1. Cd6SSe5(10-10) [P31m], 19.2-Å-thick slab: Stillinger-Weber (force field) surface energy 0.79 J/m2